Computed values

LAK + Boltzmann transport predicts that MnP-type PdSi(010) with one adsorbed N atom per cell (137 Å² surface cell) (remark: the same calculation in r2SCAN missed its lab check on pure metals) has a diffuseness 1 - p of electron scattering (share of drift momentum lost, 0 if specular) of 0.764, an added resistivity times thickness per surface of a thick film (averaged over current directions) of 17.30 μΩ cm nm, an added resistivity times thickness per surface of a thick film (current along [100]) of 14.63 μΩ cm nm, an added resistivity times thickness per surface of a thick film (current along [001]) of 19.96 μΩ cm nm, a diffuse-scattering cross-section per defect of 37.9 Å² and a rise in resistivity times thickness over the clean surface's, scaled to one defect per nm² of 8.58 μΩ cm nm.
ωB97M-V//r2SCAN+rVV10 predicts that the reaction O-H* + Mo(PhEt)2 → O-Mo(PhEt)(PhEt·H)* (Mo(PhEt)2 = bis(ethylbenzene)molybdenum) at a full inhibitor layer of (dimethylamino)trimethylsilane (bound by SiMe3(NMe2) + H* → SiC3H9* + C2H7N; 2.8 per nm²), less one molecule per cell, on amorphous SiO2 with 4.1×10¹⁴ OH/cm² (1.45 nm² surface unit cell) (remark: not checked against measurements; a spectator ligand has slipped on or left its metal; from a constrained structure, not a true saddle; one patch of a glass that a learned potential made; the slab has a lower form) has a transition-state energy (relative to the separated reactants) of 1.64 eV and an activation barrier (from the adsorbed state) of 2.63 eV.
RPBE//rev-vdW-DF2 predicts that HI on Al/Sc-terminated Al3Sc(111) (remark: the same calculation in rev-vdW-DF2 missed its lab check on binding energies) has a harmonic free energy of adsorption at 10 Pa (200 °C) of 0.94 eV, a harmonic free energy of adsorption at 10 Pa (300 °C) of 1.15 eV and a harmonic free energy of adsorption at 10 Pa (400 °C) of 1.36 eV.
r2SCAN on r2SCAN+rVV10 geometries predicts that a C atom (in C6H16HfN2; bonded to 2 H, N and C; one of 2 alike) of the adsorbed product of the step O-H* + O-Hf(NEtMe)3* → (O)2Hf(NEtMe)2* + HNEtMe (earlier: Hf(NEtMe)4 binds at O-H and loses NEtMe as HNEtMe) on (OH + H)/Si(100)-(2×1) (one pair per dimer, all OH on one side of the row) (0.85 nm⁻² coverage) (remark: the product may have lower forms) has a Bader charge of C (ground state) of 0.40 e, a Bader charge of C (with the core hole, counting its charge) of -0.72 e, an adsorbate's gain of Bader electrons with the core hole (which overstates the charge transfer) of 0.13 and a range of the initial-state C 1s shifts over the like atoms (highest less lowest) of 0.07 eV.
GGA-PBEsol gives a 4-atom Cu cluster on bare tetragonal W2N(001), of the β-Mo2N type (lowest flat-lying form) (remark: the surface is metastable, as it has a lower form) a shortest Cu-Cu distance within the cluster of 2.49 Å, a shortest distance to a surface N atom of 2.02 Å, a net Bader charge on the cluster of -0.77 e, a net Hirshfeld spin moment on the cluster of 0.0 μB and an adhesion energy against the free cluster frozen in this shape (positive if bound) of 11.68 eV.
optB88-vdW//PBE0-D3(BJ) predicts that the gas-phase reaction Al(CH3O)(CH3)2 → Al(CH3)2 + CH3O (remark: not checked against measurements) has a reaction enthalpy at 298 K of 461.9 kJ/mol.
ωB97M(2)//PBE0-D3(BJ) gives the gas-phase reaction WCp2H2 + HF → WCpH2F + CpH (remark: not checked against measurements) a reaction enthalpy at 298 K of 151.7 kJ/mol.
r2SCAN meta-GGA gives the F interstitial in tantalum disilicide [No. 180] (lowest-energy site, F coordinated by 1 Si and 2 Ta, relative to gas-phase F2) (remark: not checked against measurements) a solution energy (without zero-point energy) of 0.91 eV and a solution energy (with zero-point energy) of 0.95 eV.
scalar-relativistic r2SCAN predicts that the oxygen–potassium neutral-atom pair in isolation (lowest-lying state found, classical elastic scattering, repulsive part of the interaction, K initially at rest, vs. O lab kinetic energy) (remark: not checked against measurements) has a nuclear stopping cross section (at 141 eV) of 120 eV Å², a nuclear stopping cross section (at 423 eV) of 213 eV Å², a nuclear stopping cross section (at 1409 eV) of 317 eV Å² and a nuclear stopping cross section (at 4228 eV) of 377 eV Å².
r2SCAN meta-GGA gives a Zn atom (bonded to 4 O; 3.72 Å from the defect) at an O vacancy holding one H (charge -1; as H on metal; the missing O was bonded to 2 Ga and 2 Zn; nearest metals Ga at 1.1 Å, Ga at 1.7 Å, Zn at 2.5 Å, Ga at 3.2 Å and Zn at 3.4 Å) in non-crystalline Ga-Zn oxide of metal composition Ga:Zn = 2:1 (remark: such values missed their lab check; a learned potential made the glass; metals trap two of the electrons, and in HSE06 such forms are almost never as stable as charge +1; includes a lasting rearrangement of the glass) a quadrupole coupling C_Q of ⁶⁷Zn of -24.1 MHz and a field-gradient asymmetry η of 0.63.
PBEsol ΔSCF on HSE06 geometries gives a Si atom (bonded to 1 H at 1.47 Å, 1 O at 1.65 Å and 2 Si at 2.33 to 2.36 Å; 0.5 Å into the Si from the Si/SiO2 interface at the channel's lower face) in a stack of Al2O3/SiO2 bilayer on (001) silicon (remark: atoms' shifts narrowly missed their lab check; one small model of the interface; the frozen core made Si's shifts 12% too large in test molecules) a core-level Si 2p binding-energy shift (relative to the mean line inside the Si) of 0.84 eV, an initial-state part of the Si 2p shift (relative to the mean line inside the Si) of 0.24 eV and a final-state (screening) part of the Si 2p shift (relative to the mean line inside the Si) of 0.60 eV.
r2SCAN meta-GGA gives polar orthorhombic (Pca21) Hf0.5Zr0.5O2 with La on 3.12% of the cation sites and Ta on 3.12% of the cation sites (stress-free, one quasi-random Hf15Zr15LaTaO64 cell) a mean static permittivity (at fixed strain) of 24.7, a static permittivity along the long axis a (at fixed strain) of 21.2, a static permittivity along b (at fixed strain) of 27.0 and a static permittivity along the polar axis c (at fixed strain) of 25.8.